Simulation summary

When SnSi3 (space group Pmn21) is calculated with r2SCAN meta-GGA (remark: without LO-TO splitting), the highest zone-center phonon frequency is 486 cm-1.
When CaSc2SnO6 (space group R3) is calculated with DFT (PBEsol) (remark: without LO-TO splitting), the highest zone-center phonon frequency is 646 cm-1.
When BeCd3S2Te2 (space group R3m) is calculated with PET-OMat-S (machine-learned potential) (remark: without LO-TO splitting), the highest zone-center phonon frequency is 563 cm-1.
When BaCdCu2Zn (space group I-4m2) (cell parameters taken from BaCdAu2Zn) is calculated with SevenNet-l3i5 (machine-learned potential) (remark: without LO-TO splitting), the highest zone-center phonon frequency is 92 cm-1.
When hexabromodisilane (space group R-3) (4 GPa) is calculated with SevenNet-l3i5+D3(BJ) (machine-learned potential) (remark: without LO-TO splitting), the highest zone-center phonon frequency is 605 cm-1.
We ran r2SCAN meta-GGA on ScAg5 (space group F-43m) (remark: without LO-TO splitting) and found that its highest zone-center phonon frequency is 275 cm-1.
When LaPdSi (space group P-6m2) (+2.4% uniaxial strain along [1-100]) is calculated with DFT (PBEsol) (remark: without LO-TO splitting), the highest zone-center phonon frequency is 299 cm-1.
When Cs2KInCl6 (space group R-3) is calculated with DFT (PBEsol) (remark: without LO-TO splitting), the highest zone-center phonon frequency is 277 cm-1.